Computed values

trigonal Fe4TiHf (No. 164) was studied in optB86b-vdW+SOC (remark: doubtful), where its DOS within ~0.4 eV of EF equals 1.048 states/eV per atom, its largest on-site spin moment equals 1.807 μB and its maximum absolute site-resolved orbital moment m_orb equals 0.072 μB.

tetragonal NiSr2O2Br2 (No. 139) (ferromagnetic order) was studied in LDA, where its DOS within ~0.4 eV of EF equals 0.538 states/eV per atom, its spin polarization P close to the Fermi level equals -50.21 % and its largest on-site spin moment equals 0.567 μB.

La6GeTe3S2 (C2/m) (+2.4% uniaxial strain along [010]) was studied in GGA-PBEsol, where its DOS within ~0.4 eV of EF equals 0.488 states/eV per atom, its ΔE vs. the undeformed cell equals 3.442 meV/atom and its σ (uniaxial, tension positive) equals 1.531 GPa.

Ni6Cu2Sn4BiSb (P1) (on the lattice of Ni6Au2Sn4BiSb) was studied in r²SCAN, where its DOS within ~0.4 eV of EF equals 0.472 states/eV per atom.

Within r²SCAN, orthorhombic Al7InN2As6 (No. 25) is found to have a DOS within ~0.4 eV of EF of 0.104 states/eV per atom.

Within TASK, CaY3Al8 (R3m) (-3% biaxial strain in the (0001) plane, other dimensions held) is found to have a DOS within ~0.4 eV of EF of 0.442 states/eV per atom.

Within rMS-RPBEl, hexagonal Al5Fe (No. 189) (ferromagnetic order) is found to have a DOS within ~0.4 eV of EF of 0.401 states/eV per atom, a spin polarization P close to the Fermi level of 31.17 % and a largest on-site spin moment of 0.713 μB.

orthorhombic IrMo (No. 51) was studied in GGA-PBEsol, where its DOS within ~0.4 eV of EF equals 0.669 states/eV per atom.

monoclinic Mo2Zr3HfSi4 (No. 8) was studied in r²SCAN+SOC, where its DOS within ~0.4 eV of EF equals 0.355 states/eV per atom.

trigonal Sn4CuAuNi2 (No. 149) was studied in GGA-PBEsol, where its DOS within ~0.4 eV of EF equals 0.426 states/eV per atom, its frequency of the highest optical mode at Γ in the computed cell equals 247.0 cm^-1 and its energy difference ΔE with respect to the P-3m1 ordered configuration equals 9.388 meV/atom.

Within r²SCAN+rVV10, hexagonal AlGa2N2P (No. 186) (uniaxially strained by -4.5% along [1-100]) is found to have a DOS within ~0.4 eV of EF of 0.054 states/eV per atom, a ΔE vs. the undeformed cell of 17.09 meV/atom and a σ (uniaxial, tension positive) of -8.629 GPa.

cubic Rh12NbHf3 (No. 229) (at 4 gigapascals) was studied in r²SCAN, where its DOS within ~0.4 eV of EF equals 0.744 states/eV per atom.

Within r²SCAN, trigonal RuTiBaO6 (No. 162) (at 1.5 gigapascals) is found to have a DOS within ~0.4 eV of EF of 0.747 states/eV per atom.

Within TASK, rhombohedral Zn7Zr6 (No. 166) is found to have a DOS within ~0.4 eV of EF of 0.775 states/eV per atom.

rhombohedral TaSc6O12 (No. 148) was studied in TM, where its DOS within ~0.4 eV of EF equals 0.585 states/eV per atom.

Sr3Pd7Cu2 (R-3m) (at 2.5 GPa) was studied in r²SCAN+D3(BJ), where its DOS within ~0.4 eV of EF equals 0.366 states/eV per atom.